DFT results

CdPbSSe in R3m, rhombohedral, -0.8% isotropic strain within the (0001) plane by PBEsol -> volume per atom 23.6 Å3/atom
KSbCuO3 in Imm2 by PBEsol -> volume per atom 13.7 Å3/atom